First-principles data

a-InGaZnO4, O atom (bonded to 1 Ga and 2 Zn; to 1 In, 1 Ga and 2 Zn without the defect; 3.24 Å from the defect) at an O vacancy holding two H (charge +2; as one H on metal and a hydroxyl; the missing O was bonded to 3 In and 1 Zn; nearest metals In at 1.8 Å, Zn at 2.0 Å, In at 2.4 Å, In at 2.6 Å and Ga at 3.5 Å)
functional: r2SCAN meta-GGA
remark: not checked against measurements; a learned potential made the glass; includes a lasting rearrangement of the glass; without the cell's charged background, about 0.2 eV higher per unit of positive charge; with the core hole its sign may differ
initial-state O 1s binding-energy shift (relative to its element's mean in the defect-free film): 0.21 eV
initial-state O 1s binding-energy shift (relative to the same atom without the defect): -0.27 eV